| compound | system | functional | elastic strain energy [meV per atom] | avg. in-plane stress (+ = tension) [GPa] |
|---|---|---|---|---|
| perovskite KTaO3 | +1.5% (110) biaxial strain | WC | 7.067 | 5.867 |